Calculated properties

Q: What does r²SCAN give for B6O12SeZn4 in #217?
A: The density ρ is 4.39 g/cm3, the energy above the convex hull of competing phases is -20 meV per atom and the cohesive energy is 5.71 eV atom⁻¹.